alpha-quartz silicon(IV) oxide in P3$_{2}$21, ($\mathrm{O_{i}}$–$\mathrm{Ge_{Si}}$) defect complex, charge -1, C1 symmetry
functional: r²SCAN
bond length r(O–Si) in the defect centre: 1.798 angstrom
total magnetic moment (spin contribution): 1 μ_B